Q: What does r2SCAN meta-GGA give for rhombohedral PbCdSeTe (space group R3m, #160) (uniaxially strained by -3% along [11-20])?
A: The volume is 28 Å³/atom.